compound & space group & case & method & result \\
\hline
MoW₄Nb & Amm2 & (010) surface, film 7.9 angstroms in thickness & hybrid DFT (HSE06) & calculated electronic band gap 0.00 eV \\
RbIrPoO6 & P312 & - & DFT (PBEsol) & average volume per atom 17.8 Å³/atom \\